Q: What does DFT (r2SCAN) give for SrUV2O6 (Pmn21)?
A: The density is 7.44 g/cm³, the energy above competing phases is 19 meV/atom and the cohesive energy is 6.44 eV/atom.

Task: estimate the DFT (r2SCAN) result for AuSiP (R3m).
Answer: net magnetic moment 0.0 μB per atom

Q: What does DFT (r2SCAN) give for V<sub>2</sub>NaSe<sub>2</sub>F (I4mm)?
A: The largest atomic moment is 2.05 μB, the magnetisation is 0.00 T and the lead of parallel spins over the best other order is -342 meV per magnetic atom.

Q: What does HSE06+D3 give for TiGeBr<sub>6</sub> (C2)?
A: The volume is 29 Å³ per atom.

Q: What does HSEsol give for In<sub>3</sub>LiP<sub>2</sub>Te<sub>2</sub> (P-4m2)?
A: The volume is 28 Å³ per atom.

Q: What does DFT (r2SCAN) give for HgPbF<sub>6</sub> (P312)?
A: The net magnetic moment is 0.0 μB per atom.

Q: What does DFT (r2SCAN) give for Ta<sub>2</sub>Hf<sub>4</sub>N<sub>5</sub> (R-3m)?
A: The density is 14.32 g/cm³, the cohesive energy is 7.54 eV/atom and the states at Fermi level is 0.36 per eV per atom.

Q: What does DFT (r2SCAN) give for K3Ho(PO4)2 (P21/m)?
A: The formation energy is -2.8 eV per atom.

Task: estimate the DFT (r2SCAN) result for TaEuBa<sub>2</sub>O<sub>6</sub> (I4/m) (remark: the magnetic order is undecided).
Answer: net magnetic moment 0.6 μB per atom

Q: What does DFT (r2SCAN) give for Rh<sub>2</sub>Si (P-62m)?
A: The net magnetic moment is 0.0 μB per atom.

Task: estimate the DFT (r2SCAN) result for Ir<sub>4</sub>LaB<sub>4</sub> (P4<sub>2</sub>/n).
Answer: density 13.39 g/cm³, cohesive energy 6.99 eV/atom and states at Fermi level 0.248 per eV per atom

Q: What does r2SCAN+U give for TiAgF<sub>6</sub> (P-1)?
A: The density is 4.03 g/cm³ and the energy above competing phases is -6 meV/atom.

Q: What does hybrid DFT (HSE06) give for Tl<sub>4</sub>V<sub>2</sub>O<sub>7</sub> (thallium pyrovanadate) (P-3m1)?
A: The calculated band gap is 3.2 eV.

Task: estimate the DFT (r2SCAN) result for Sm2Bi (P-62m) (remark: 4f moments left out).
Answer: net magnetic moment 0.4 μB per atom

Q: What does HSE06 under pressure (with r2SCAN's cells and pressures) give for defect chalcopyrite Al<sub>2</sub>HgS<sub>4</sub>?
A: The HSE06 gap's slope with the logarithm of the volume is -4.30 eV.

Q: What does DFT-PBEsol give for SnCdAu (F-43m)?
A: The formation energy is -0.2 eV per atom.